Calculated properties

[PBEsol] Ta3Ru2 (P4/mmm): cell parameter a = 3.185 Å, lattice constant c = 15.68 Å, theoretical density = 15.56 g/cm^3, mean NN distance = 2.736 Å, minimum distance from Ta to its nearest neighbors = 2.713 Å, distance from Ta to its farthest first-shell neighbor = 3.287 Å
[r2SCAN] MnPt5Ni6 (P4/mmm), -1% biaxial strain in the (001) plane: average DOS within approximately ±0.4 eV of the Fermi level = 0.944 states/eV per atom, spin polarization P close to the Fermi level = -53.29 %, maximum spin magnetic moment on a single atom = 3.756 μ_B, strain energy = 2.096 meV per atom, average in-plane stress (σ_xx + σ_yy)/2 (tensile > 0) = -2.333 GPa
[PBE+U] KVF6 (P42/mcm): maximum spin magnetic moment on a single atom = 0.000 μ_B
[RPBE] RhNiAl2 (P4/mmm), at p = 3 GPa: average DOS within approximately ±0.2 eV of the Fermi level = 0.429 states/eV per atom, Fermi-surface average of v_F = 4.691 10⁵ m/s
[mBJ] MgB2SnO6 (R-3): computed minimum vertical band gap = 5.213 eV
[PBE+U] Cs3Cr5O9 (P31m): net spin moment = 0.88 μ_B/atom
[LDA] CdHg2STe2 (P3m1): volume per atom = 30.6 Å³ per atom
[LDA] YInN2 (P4/mmm): lowest Γ-point phonon frequency excluding acoustic modes (imaginary reported as negative) = 113.7 cm⁻¹